Simulation summary

formula; symmetry; functional; bulk modulus B_0 [GPa]
CuPd2Ir3O6; P-3m1; r²SCAN; 201